DFT results

PBE run on Fe2CdBa3O6 (C2/m) finished: volume per atom = 16.4 Å³ per atom
rev-vdW-DF2 run on Mo2W2Se3Te5 (P3m1), neutral W-site vacancy (next to 6 Te), 36 atoms/cell finished: mean outward NN displacement Δr around the defect = -0.093 Å, maximum displacement of a host atom from its unrelaxed position = 0.111 Å
MACE-MPA-0 (machine-learned potential) run on Sc3V3Tl2C2 (P-4m2) finished: C44 = 55.20 GPa, Voigt-Reuss-Hill Poisson ratio ν_VRH = 0.257
PBE+rVV10L run on AgAu (R-3m), (11-20) facet, 7.3 Å thin film finished: work function φ = 4.63 eV